First-principles data

Ga<sub>2</sub>Mn<sub>6</sub>TiGe<sub>4</sub> (P6/mmm) | GGA-PBE | total magnetic moment per atom 0.85 Bohr magnetons per atom
TiCr<sub>2</sub>ZnO<sub>6</sub> (R3) | r2SCAN+U | atomic volume 10.0 Å³/atom